- cubic Al [Fm3̄m], B step (close-packed, with a triangular microfacet) on the (111) surface, unreconstructed, one layer high, from the vicinal (221) surface with terraces 8.2 Å wide: RPBE on rescaled PBEsol geometries (remark: the same calculation in r2SCAN+rVV10 missed its lab check) step formation energy E_step per unit cell along the step 225 meV, E_step per unit length 78.3 meV/Å
- cubic AlNi [Pm3̄m], step along [010] on the Al-ended (100) surface, unreconstructed, one layer high, from the vicinal (401) surface with terraces 11.4 Å wide, lowest-energy edge termination in PBEsol at midway chemical potentials, whose least coordinated atom is Al with 8 neighbours, with 0.5 fewer Al atoms per period than the crystal and its terraces would have: DFT-PBEsol (remark: the same calculation in r2SCAN+rVV10 missed its lab check) E_step per period (μ halfway between the pure-element limits) 23 meV, formation energy per unit length of step edge (chemical potentials centered between the pure-element bounds) 8.1 meV/Å, ledge energy per edge period in equilibrium with a pure nickel reservoir -317 meV, ledge energy per edge period in equilibrium with a pure aluminum reservoir 363 meV
- CoSi₂, A step (close-packed, with a square microfacet) on the (111) surface, fluorite structure, unreconstructed, terrace ending in a whole Si-Co-Si layer, one layer high, from the vicinal (112) surface with terraces 8.7 Å wide, second lowest-energy edge termination in PBEsol at midway chemical potentials, whose least coordinated atom is Si with 5 neighbours, stoichiometric: LDA on rescaled PBEsol geometries (remark: the same calculation in r2SCAN+rVV10 missed its lab check) step formation energy E_step per unit cell along the step 1291 meV, E_step per unit length 345.3 meV/Å
- hexagonal Ru [P6₃/mmc], step along [-12-10] on the (10-10) surface, unreconstructed, terrace ending in a close pair of planes, one layer high, from the vicinal (30-31) surface with terraces 12.7 Å wide, lowest-energy edge termination in PBEsol, whose least coordinated atom is Ru with 8 neighbours: RPBE on rescaled PBEsol geometries (remark: the same calculation in r2SCAN+rVV10 missed its lab check) step formation energy E_step per unit cell along the step 219 meV, E_step per unit length 80.2 meV/Å
- Ir [Fm-3m], open step along [11-2] on the (111) surface, unreconstructed, one layer high, from the vicinal (243) surface with terraces 8.1 Å wide: LDA on rescaled PBEsol geometries (remark: the same calculation in r2SCAN+rVV10 missed its lab check) step formation energy E_step per unit cell along the step 1454 meV, E_step per unit length 310.2 meV/Å
- Si₂W, step along [1-10] on the (110) surface, C11b structure, unreconstructed, one layer high, from the vicinal (3 3 -2) surface with terraces 11.7 Å wide, lowest-energy edge termination in PBEsol at midway chemical potentials, whose least coordinated atom is Si with 5 neighbours, with 1 more Si atom per period than the crystal and its terraces would have: r²SCAN+rVV10 on rescaled PBEsol geometries (remark: this method missed its lab check; not converged with the slab's thickness or the k-mesh; the unreconstructed terrace may be unstable against steps) E_step per period (μ halfway between the pure-element limits) -20 meV, formation energy per unit length of step edge (chemical potentials centered between the pure-element bounds) -4.3 meV/Å, ledge energy per edge period in equilibrium with a pure tungsten reservoir 227 meV, ledge energy per edge period in equilibrium with a pure silicon reservoir -267 meV
- cubic Rh [Fm3̄m], open step along [11-2] on the (111) surface, unreconstructed, one layer high, from the vicinal (243) surface with terraces 8.0 Å wide: r²SCAN+rVV10 on rescaled PBEsol geometries (remark: this method missed its lab check; run without spin, though a magnetic state lies lower) step formation energy E_step per unit cell along the step 1053 meV, E_step per unit length 226.7 meV/Å
- NiSi₂, B step (close-packed, with a triangular microfacet) on the (111) surface, fluorite structure, unreconstructed, terrace ending in a whole Si-Ni-Si layer, one layer high, from the vicinal (110) surface with terraces 4.4 Å wide, second lowest-energy edge termination in PBEsol at midway chemical potentials, whose least coordinated atom is Ni with 4 neighbours, with 1 fewer Si atom per period than the crystal and its terraces would have: LDA on rescaled PBEsol geometries (remark: the same calculation in r2SCAN+rVV10 missed its lab check) E_step per period (μ halfway between the pure-element limits) 1406 meV, formation energy per unit length of step edge (chemical potentials centered between the pure-element bounds) 370.6 meV/Å, ledge energy per edge period in equilibrium with a pure nickel reservoir 1060 meV, ledge energy per edge period in equilibrium with a pure silicon reservoir 1751 meV
- cubic W [Im3̄m], step along [1-11] on the (110) surface, unreconstructed, one layer high, from the vicinal (6 5 -1) surface with terraces 14.2 Å wide: RPBE on rescaled PBEsol geometries (remark: the same calculation in r2SCAN+rVV10 missed its lab check) step formation energy E_step per unit cell along the step 495 meV, E_step per unit length 178.8 meV/Å
- cubic AlRu [Pm3̄m], step along [001] on the (110) surface, unreconstructed, one layer high, from the vicinal (210) surface with terraces 6.3 Å wide, lowest-energy edge termination in PBEsol at midway chemical potentials, whose least coordinated atom is Al with 8 neighbours, with 0.5 more Al atoms per period than the crystal and its terraces would have: DFT-PBEsol (remark: the same calculation in r2SCAN+rVV10 missed its lab check; the unreconstructed terrace may be unstable against steps) E_step per period (μ halfway between the pure-element limits) -275 meV, formation energy per unit length of step edge (chemical potentials centered between the pure-element bounds) -92.4 meV/Å, ledge energy per edge period in equilibrium with a pure ruthenium reservoir 32 meV, ledge energy per edge period in equilibrium with a pure aluminum reservoir -582 meV
- cubic Pb [Fm3̄m], A step (close-packed, with a square microfacet) on the (111) surface, unreconstructed, one layer high, from the vicinal (223) surface with terraces 14.1 Å wide: RPBE on rescaled PBEsol geometries (remark: the same calculation in r2SCAN+rVV10 missed its lab check; not converged with the slab's thickness or the k-mesh) step formation energy E_step per unit cell along the step 81 meV, E_step per unit length 22.5 meV/Å
- cubic NTi [Fm3̄m], A step (close-packed, with a square microfacet) on the N-ended (111) surface, unreconstructed, one layer high, from the vicinal (223) surface with terraces 12.0 Å wide, second lowest-energy edge termination in PBEsol at midway chemical potentials, whose least coordinated atom is Ti with 3 neighbours, with 1.3 fewer N atoms per period than the crystal and its terraces would have: r²SCAN+rVV10 on rescaled PBEsol geometries (remark: this method missed its lab check; a single point with large forces left, so relaxing it would change the energy; run without spin, though a magnetic state lies lower; the unreconstructed terrace may be unstable against steps) E_step per period (μ halfway between the pure-element limits) -277 meV, formation energy per unit length of step edge (chemical potentials centered between the pure-element bounds) -92.6 meV/Å, ledge energy per edge period in equilibrium with a pure titanium reservoir -3005 meV, ledge energy per edge period in equilibrium with a pure nitrogen reservoir 2450 meV